DFT results

* Y₃Pd₃Ga₈ [Immm], (123) surface plane: DFT (r2SCAN) work function φ 4.14 eV